According to PBEsol, neutral gallium on the arsenic site in Pt5GaAs (P4/mmm) (pure-element reservoirs, 28-atom supercell) has an E_form of -0.49 eV. At the PBEsol level, AuBi (P63/mmc) shows a DOS near EF (about ±0.2 eV) of 0.387 states/eV per atom and an average Fermi velocity of 9.681 10⁵ m/s. At the HISS level, the (100) surface of InCrO3 (Pnma) (10.7 Å film) (remark: not the ground state) shows an ionization energy of 7.17 eV. At the PET-OMAD-S (machine-learned potential) level, the (100) facet of Ba2TaAs3 (Cmcm) (12.8 Å thick layer) shows a surface formation energy of 0.55 J/m2. At the PBEsol level, Cs2SnBr4I2 (I4/mmm) (remark: without LO-TO splitting) shows a maximum zone-center phonon frequency (no LO-TO splitting) of 198 1/cm. According to PBEsol, SrNiO3 (Pm-3m) has a degree of spin polarisation around EF of -35.31 %. At the r2SCAN+D3(BJ)-ATM level, Cu4ZnAl3 (Pmma) shows a DOS near EF (about ±0.4 eV) of 0.185 states/eV per atom. According to OFR2, ZrSn3Se8 (P2/m) has a theoretical direct band gap of 0.395 eV. According to MS-PBEl, C substituting for N (site 3 of 5) in HfZrTi3N5 (R3m) (5% C) has a DOS near EF (about ±0.4 eV) of 0.356 states/eV per atom. According to HSE06, Ti4SnBiN2 (P-6m2) has a theoretical band-gap energy of 0.00 eV. According to SevenNet-l3i5 (machine-learned potential), a neutral P vacancy (site 2 of 2) in Al3N2P (Cm) (36-atom cell, from the pure elements) has an E_form of 1.77 eV. According to HSE06, a tungsten dopant on a tantalum site in Mg4AlTaO8 (F-43m) (on 1 of 4 sublattice sites) has a theoretical maximum bandgap in the neighbourhood of the Fermi energy of 3.103 eV, a theoretical gap between the highest occupied and lowest unoccupied levels of 1.720 eV, a total spin magnetic moment of the cell of 1 μB and a highest spin magnetic moment among all atomic sites of 0.759 μB.